Calculated properties

Calculations on Cr3B4 (Immm, orthorhombic) (-0.8% uniaxial strain along [001]) with r²SCAN yield a distance from Cr to its farthest first-shell neighbor of 2.319 Å and a mean transverse normal strain of 0.183 %.
Calculations on Cr3WTi2C6 (C2/m) (-1.5% uniaxial strain along [010]) with r²SCAN yield a distance from Cr to its farthest first-shell neighbor of 2.118 Å and a mean transverse normal strain of 0.360 %.
Calculations on CsCr5Se8 (C2/m, monoclinic) (at 1 GPa) with r²SCAN yield a distance from Cr to its farthest first-shell neighbor of 2.653 Å and a ΔV/V0 of -1.864 %.
With r²SCAN, we obtain for Ta6CrMo5 (Immm, orthorhombic) (+1.5% biaxial strain in the (010) plane) a distance from Cr to its farthest first-shell neighbor of 2.771 Å and an out-of-plane strain ε⊥ for the (010) orientation of -1.206 %.
Calculations on Cr4Al11 (P-1) (at 4 GPa) with r²SCAN (remark: doubtful: the cells may differ in a second way, such as a distortion that only some of them made, so their differences needn't come from the stated change) yield a distance from Cr to its farthest first-shell neighbor of 2.865 Å and a ΔV/V0 of -4.606 %.
Calculations on CrSb2 (chromium diantimonide) (Pnn2, orthorhombic) (+2% uniaxial strain along [100]) with GGA-PBEsol yield a distance from Cr to its farthest first-shell neighbor of 2.695 Å and a mean transverse normal strain of -0.628 %.
With r²SCAN, we obtain for Cr3C2 (chrome carbide) (Cmcm, orthorhombic) a distance from Cr to its farthest first-shell neighbor of 2.136 Å.
With GGA-PBEsol, we obtain for Cr3Se4 (P-1, triclinic) a distance from Cr to its farthest first-shell neighbor of 2.592 Å.